{"compound": "GaAl3N4", "space_group": "C2/m", "system": "(001) in-plane biaxial strain of +2%, no out-of-plane cell relaxation", "method": "GGA-PBEsol", "mean distance to the nearest neighbour [Å]": 1.927, "shortest distance from Ga to its first shell of neighbours [Å]": 1.946, "longest distance from Ga to its first shell of neighbours [Å]": 1.947}
{"compound": "SnGeSe2", "space_group": "Cmc21", "system": "+2.4% biaxial strain in the (100) plane, other dimensions held", "method": "rev-vdW-DF2", "mean distance to the nearest neighbour [Å]": 2.682, "shortest distance from Se to its first shell of neighbours [Å]": 2.607, "longest distance from Se to its first shell of neighbours [Å]": 3.492}
{"compound": "SnSiO4", "space_group": "Cmmm", "system": "using the TiSiO4 cell parameters", "method": "GGA-PBEsol", "mean distance to the nearest neighbour [Å]": 1.790, "mean distance from the Sn site to its 6 nearest neighbours [Å]": 1.986}
{"compound": "CrNbCSi", "space_group": "R3m", "system": "(0001) in-plane biaxial strain of -2.4%, no out-of-plane cell relaxation", "method": "GGA-PBEsol", "mean distance to the nearest neighbour [Å]": 2.134, "shortest distance from C to its first shell of neighbours [Å]": 1.920, "longest distance from C to its first shell of neighbours [Å]": 2.149}
{"compound": "gamma′-Pt3Al", "system": "using the Pt3Ni cell parameters", "method": "GGA-PBE", "mean distance to the nearest neighbour [Å]": 2.741, "mean distance from the Al site to its 12 nearest neighbours [Å]": 2.741}
{"compound": "ZrReS4", "space_group": "P-6m2", "system": "using the MoReS4 cell parameters", "method": "PBE+D3(BJ)", "mean distance to the nearest neighbour [Å]": 2.443, "mean distance from the Zr site to its 6 nearest neighbours [Å]": 2.490}
{"compound": "Cu2Ru2AsSb", "space_group": "P4mm", "system": "using the Cu2Fe2AsSb cell parameters", "method": "GGA-PBE", "mean distance to the nearest neighbour [Å]": 2.503, "mean distance from the Ru site to its 12 nearest neighbours [Å]": 2.669}
{"compound": "Ge2ZrSnO6", "space_group": "R3m", "system": "(10-10) in-plane biaxial strain of +2%, no out-of-plane cell relaxation", "method": "GGA-PBEsol", "mean distance to the nearest neighbour [Å]": 2.009, "shortest distance from O to its first shell of neighbours [Å]": 1.999, "longest distance from O to its first shell of neighbours [Å]": 2.229}
{"compound": "WS2", "space_group": "P63/mmc", "system": "-3% biaxial strain in the (0001) plane, other dimensions held", "method": "PBE+D3(BJ)", "mean distance to the nearest neighbour [Å]": 2.389, "shortest distance from S to its first shell of neighbours [Å]": 2.389, "longest distance from S to its first shell of neighbours [Å]": 2.389}
{"compound": "NaCl-type MgTe", "system": "+2% uniaxial deformation along [111], cell otherwise fixed", "method": "PBE+D3(BJ)", "mean distance to the nearest neighbour [Å]": 2.956, "shortest distance from Te to its first shell of neighbours [Å]": 2.956, "longest distance from Te to its first shell of neighbours [Å]": 2.956}
{"compound": "MgSnO2", "space_group": "Ama2", "system": "using the MgZnO2 cell parameters", "method": "GGA-PBE", "mean distance to the nearest neighbour [Å]": 1.974, "mean distance from the Sn site to its 4 nearest neighbours [Å]": 2.214}
{"compound": "GaAlSb2", "space_group": "Cm", "system": "shear strain of +2.25% between the [100] and [010] directions", "method": "r²SCAN", "mean distance to the nearest neighbour [Å]": 2.801, "shortest distance from Sb to its first shell of neighbours [Å]": 2.785, "longest distance from Sb to its first shell of neighbours [Å]": 3.489}